argutite (GeO₂), Pd substitutional on Ge (PdGe) | HSE | nearest-neighbor Pd-O distance (charge state 0): 1.94 Å | off-center distance of the Pd dopant, charge state 0: 0.00 Å | nearest-neighbor Pd-O distance (charge state -1): 1.97 Å | off-center distance of the Pd dopant, charge state -1: 0.00 Å